With PBE, we obtain for the (100) surface plane of D022 VNi₃ in I4/mmm (7.0 Å film) a work function of 4.63 eV.
With revPBE, we obtain for the (110) surface plane of zinc-blende iron mononitride in F4̄3m (10.5 Å film) (remark: doubtful) a work function of 4.75 eV.
Calculations on the (101̄0) surface plane of Mg1 Tl1 Y1 in P6̄2m (19.6 Å film) with LDA yield a work function of 3.15 eV.
Calculations on the (001) surface plane of titanium(II) selenide in Pnma (6.2 Å film) with PBEsol yield a work function of 3.99 eV.
Calculations on a (010) film of Nb1 Ta1 (about 14 Å thick ({110} on the underlying cubic axes), with Ti for the outermost Nb) with PBE yield a work function of 4.62 eV.
Calculations on the (110) surface plane of CsCl-type CoFe (7.9 Å film) with PBEsol yield a work function of 4.98 eV.
With PBE, we obtain for the (110) surface plane of half-Heusler MgNiBi (11.1 Å film) a work function of 4.12 eV.
Calculations on the (010) surface plane of Ge1 Ni2 Si1 in Pmc2₁ (11.2 Å film) with r2SCAN+rVV10 yield a work function of 4.45 eV.